Al8CoFeMn2 (#139) by SOGGA => formation enthalpy -0.32 eV atom⁻¹
ZrMo2S3Te3 (#156) by r2SCAN+rVV10 => formation enthalpy -0.69 eV atom⁻¹